{"compound": "YIrAl", "space_group": "Pbcm", "system": "193Ir Mössbauer spectrum", "method": "r²SCAN", "isomer shift (IS) at the Ir site relative to Ir metal [mm/s]": 1.39}
{"compound": "ScCoIr2Ga4", "space_group": "R-3m, rhombohedral", "system": "iridium-193 Mössbauer spectra", "method": "r²SCAN", "isomer shift (IS) at the Ir site relative to Ir metal [mm/s]": -0.04}
{"compound": "ScMgIrCu", "space_group": "F-43m, cubic", "system": "iridium-193 Mössbauer spectra", "method": "r²SCAN", "isomer shift (IS) at the Ir site relative to Ir metal [mm/s]": 1.72, "QS(Ir) [mm/s]": 0.00}
{"compound": "Sr2IrB10", "space_group": "Pbam", "system": "193Ir Mössbauer spectrum", "method": "r²SCAN", "isomer shift (IS) at the Ir site relative to Ir metal [mm/s]": 0.95}
{"compound": "Ba2IrO4", "space_group": "P2_1/c, monoclinic", "system": "iridium-193 Mössbauer spectra", "method": "r²SCAN", "isomer shift (IS) at the Ir site relative to Ir metal [mm/s]": 1.60}
{"compound": "BaLa2IrO6(O2)", "space_group": "P2/m", "system": "193Ir Mössbauer spectrum", "method": "r²SCAN", "isomer shift (IS) at the Ir site relative to Ir metal [mm/s]": 0.88}
{"compound": "Co4Ni7Ir", "space_group": "P-1, triclinic", "system": "iridium-193 Mössbauer spectra", "method": "r²SCAN", "isomer shift (IS) at the Ir site relative to Ir metal [mm/s]": 1.16}
{"compound": "Li4HfIrO6", "space_group": "C2", "system": "193Ir Mössbauer spectrum", "method": "r²SCAN", "isomer shift (IS) at the Ir site relative to Ir metal [mm/s]": -1.05}
{"compound": "Sc5IrPt2In2", "space_group": "P4/mbm, tetragonal", "system": "iridium-193 Mössbauer spectra", "method": "r²SCAN", "isomer shift (IS) at the Ir site relative to Ir metal [mm/s]": 2.08}
{"compound": "Na3IrCl6", "space_group": "P2_1/c, monoclinic", "system": "iridium-193 Mössbauer spectra", "method": "r²SCAN", "isomer shift (IS) at the Ir site relative to Ir metal [mm/s]": -2.11}
{"compound": "MgIr2Si", "space_group": "Cmcm, orthorhombic", "system": "iridium-193 Mössbauer spectra", "method": "r²SCAN", "isomer shift (IS) at the Ir site relative to Ir metal [mm/s]": -0.52}
{"compound": "Sc8IrCu2", "space_group": "C2/m", "system": "193Ir Mössbauer spectrum", "method": "r²SCAN", "isomer shift (IS) at the Ir site relative to Ir metal [mm/s]": 2.37}